| crystal | symmetry | system | method | remark | defect concentration for a 10% reduction in lattice thermal conductivity at room temperature [cm⁻³] |
|---|---|---|---|---|---|
| β-Si3N4 | P63/m | interstitial Li, charge +1, no free-carrier scattering, averaged over directions | HSE06 (partly with r²SCAN force constants) + T-matrix and Boltzmann transport | the same calculation in r2SCAN missed its lab check on dopants that give free carriers; the defect's scattering is probably a little low; this method makes the pure crystal's conductivity far too high; a defect's relative effect may be much too large; rough, as an atom is too loosely held to be harmonic | 6e+19 |